Simulation summary

r2SCAN meta-GGA gives Ge on the N site (Ge_N) in beta-Si₃N₄ (on N bonded to 3 Si at 1.73 Å on average, magnetization 0 μB per cell at charge +3 and 1 μB per cell at charge +2, not the lowest-energy form at charge +3) (remark: one charge is never the lowest (negative U); one charge would lose its carrier to a band) a mass-weighted displacement ΔQ between the charge states (+3/+2) of 4.64 amu^½ Å and a largest displacement of an atom between the charge states (+3/+2) of 0.66 Å.
r2SCAN meta-GGA gives Pd on the Si site (Pd_Si) in alpha-quartz SiO₂ [#154] (spin state with total moment 2 μB for defect charge 0 and 1 μB for defect charge -1, metastable form of the defect at charge -1) (remark: the spin is unsure; a lower state was found) a mass-weighted displacement ΔQ between the charge states (0/-1) of 3.43 amu^½ Å and a largest displacement of an atom between the charge states (0/-1) of 0.36 Å.
r2SCAN meta-GGA predicts that P on the O site (P_O) in monoclinic HfO₂ (on O bonded to 3 Hf at 2.08 Å on average, magnetization 0 μB per cell at charge +5 and 1 μB per cell at charge +4, not the lowest-energy form at charge +4) (remark: it has rearranged away from the named sites; one charge is never the lowest (negative U)) has a mass-weighted displacement ΔQ between the charge states (+5/+4) of 4.72 amu^½ Å and a largest displacement of an atom between the charge states (+5/+4) of 0.41 Å.
HSE06 hybrid DFT predicts that V_N defect in the interface region of Al₂O₃ on Al₀.₂₅Ga₀.₇₅N(0001) (in Al₀.₂₅Ga₀.₇₅N, 1.5 Å from interface 1 on its Ga face (0001) facing Al₂O₃, bonded to 1 Al and 3 Ga) (remark: one site in one model; the defect moves or rebonds away from this site; not converged with the cell's size; this method missed its lab check; includes rebonding) has a mass-weighted displacement ΔQ between the charge states (+3/+1) of 9.3 amu^½ Å.
HISS gives Sn on Al's site in wurtzite AlN [P63mc] (net spin 0 μB at charge +1 and 1 μB at charge 0) (remark: one charge is never the lowest (negative U)) a mass-weighted displacement ΔQ between the charge states (+1/0) of 2.52 amu^½ Å and a largest displacement of an atom between the charge states (+1/0) of 0.18 Å.
HSE06 hybrid DFT predicts that an O interstitial (Oᵢ) in 4H-SiC (spin state with total moment 1 μB for defect charge -1 and 0 μB for defect charge -2, metastable form of the defect at charge -1) (remark: one charge is never the lowest (negative U)) has a mass-weighted displacement ΔQ between the charge states (-1/-2) of 1.45 amu^½ Å and a largest displacement of an atom between the charge states (-1/-2) of 0.21 Å.
r2SCAN meta-GGA gives Sn on the In site next to a vacant O site (Sn_In–Va_O) in InGaZnO₄ [#10] (in the cation-ordered cell, at the In site with 6 O nearest neighbours (average bond 2.19 Å) and the O site with 3 In and 1 Zn nearest neighbours (average bond 2.12 Å), spin moment 1 μB for charge +2 and 0 μB for charge +1) (remark: one charge is never the lowest (negative U); the pair isn't bound at some charges) a mass-weighted displacement ΔQ between the charge states (+2/+1) of 4.99 amu^½ Å and a largest displacement of an atom between the charge states (+2/+1) of 0.46 Å.
HSE06 hybrid DFT predicts that an O-vacancy center near the interface of a nitrided SiO₂ gate dielectric on polar-oriented 4H-SiC (in amorphous SiO₂, 4.3 Å from interface 2 (nitrided SiO₂ on C-face 4H-SiC(0001̄)), site bonded to 2 Si) (remark: one site in one model; not converged with the cell's size; this method missed its lab check; includes rebonding) has a mass-weighted displacement ΔQ between the charge states (+2/0) of 15.5 amu^½ Å.